Calculated properties

crystal; space group; case; theory; remark; result
Sn2O3; C2/m; (20-1) surface, ending in Sn over O; r2SCAN+rVV10; -; "energy per unit area to cleave the crystal 23.2 meV/Å^2; direction-averaged surface stress (tensile positive) 0.0 N/m"
stannous monofluorophosphate; P2_1/c; hydrogen interstitial, in the growth that favours it most; r2SCAN+rVV10 with HSE06 band edges; -; "formation energy at the VBM for charge state +1 -0.30 eV; formation energy at the VBM for charge state -1 3.70 eV"
sodium hexafluoroscandate(0 0 1) surface; P2_1/c; NaF termination above F; DFT-r2SCAN; -; "F surface-atom displacement along the outward normal, referenced to the slab center 0.05 Å; Na surface-atom displacement along the outward normal, referenced to the slab center -0.23 Å"
double perovskite barium magnesium tungstate; Fm-3m; hydrogen interstitial; r2SCAN with HSE06 band edges; further charges may be stable; FWHM at 300 K of the luminescence from hole capture by a centre of charge 0 0.67 eV
4H-carborundum; P6_3mc; vacancy–magnesium defect pair (V(Si)–Mg(Si)); DFT-HSE06; "Mg_Si–v_Si(0) can rearrange into a lower defect; Mg_Si–v_Si can rearrange into a lower defect; v_Si can rearrange into a lower defect"; E_b (Mg(Si)^0 + V(Si)^0 -> (Mg(Si)–V(Si))^0, isolated defects minus complex) 1.21 eV
baddeleyite-type tantalum oxide nitride; -; erbium dopant on a tantalum site; r2SCAN with HSE06 band edges; -; "zero-phonon line energy E_ZPL for capture of an electron by the defect with charge +2 2.44 eV; reorganization energy for electron capture by the q = +2 defect 0.66 eV; mean phonon energy ħω for electron capture at q = +2 91 meV; lower limit of the Huang-Rhys parameter for electron capture at q = +2 7.2; classical ΔE_b for nonradiative electron capture at charge +2 1.21 eV; free-to-bound emission peak (radiative electron capture, initial q = +2) 1.78 eV"
Ba5Hf4S13; I4/mmm; -; r2SCAN+rVV10; -; computed smallest direct gap including spin–orbit coupling (SOC) 1.17 eV
barium metatantalate; P-31m; hydrogen interstitial, in the growth that favours it most; r2SCAN with HSE06 band edges; -; "formation energy at the VBM for charge state +1 -2.35 eV; formation energy at the VBM for charge state -1 5.78 eV"